crystal & space group & case & method & remark & energy of formation [eV] \\
\hline
zinc blende InP & - & point defect P_i^{0}, indium-rich, 32 atoms/cell & SevenNet-0 (machine-learned potential) & - & 2.84 \\
AlGaO3 & R3c & neutral Ga-on-Al antisite, 40-atom cell, from the pure elements & r2SCAN meta-GGA & - & 3.18 \\
LiYCu4 & F-43m & neutral Y vacancy, 24-atom cell, from the pure elements & DFT (PBEsol) & - & 2.78 \\
triclinic In4GaAlAs6 & P1 & point defect Al_i^{0}, 24-atom supercell, referenced to the pure elements & DFT-LDA & doubtful & 1.64 \\
rhombohedral Sc2GaAlO6 & R3 & point defect V_O^{0} (site 2 of 2), 40-atom supercell, referenced to the pure elements & DFT (PBE) & - & 5.82 \\
GeSi9 & R3m & neutral Si vacancy (site 7 of 9), 40-atom cell, Ge-rich & DFT (PBE) & doubtful: it includes the strain energy of another functional's geometry & 2.24 \\
trigonal Ga2AlP2Sb & P3m1 & point defect Sb_i^{0}, 24-atom supercell, referenced to the pure elements & RPBE & doubtful: it includes the strain energy of another functional's geometry & 4.13 \\
1:2 ordered perovskite Ba3MgNb2O9 & - & point defect V_O^{0} (next to 1 Mg and 1 Nb), 30-atom supercell, referenced to the pure elements & SevenNet-l3i5 (machine-learned potential) & - & 5.26 \\
Bi3As5 & R3m & neutral H interstitial, 32-atom cell, Bi-rich & vdW-DF-cx & doubtful: it includes the strain energy of another functional's geometry & 0.89 \\
tetragonal WSi2 & I4/mmm & point defect V_W^{0}, 27-atom supercell at +1% equibiaxial strain parallel to (001), W-rich growth conditions & r2SCAN meta-GGA & doubtful: it includes the strain energy of another functional's geometry & 3.64 \\
NbMoTe4 & P-6m2 & neutral Nb vacancy, 24-atom cell, from the pure elements & optB88-vdW & doubtful: it includes the strain energy of another functional's geometry & 2.46 \\
orthorhombic Li4Mg2SiSn & Cmm2 & point defect V_Li^{0} (site 1 of 5), 32-atom supercell, referenced to the pure elements & PBE+D3(BJ) & doubtful: it includes the strain energy of another functional's geometry & 0.20 \\
trigonal SiAl2 & P-3m1 & point defect V_Si^{0}, aluminum-rich, 27 atoms/cell & WC & - & 0.15 \\
HfSTe & - & point defect V_Hf^{0} in a sheet, supercell of 36 atoms at an in-plane biaxial strain of +2.4%, chemical potentials of the pure elements & DFT (PBEsol) & - & 4.71 \\
moncheite (PtTe2) & - & point defect Te_i^{0}, platinum-rich, 27 atoms/cell & SevenNet-0 (machine-learned potential) & - & 1.91 \\
IrO2 & - & point defect V_O^{0} in a sheet, oxygen-rich, 36 atoms/cell & r2SCAN meta-GGA & - & 2.51 \\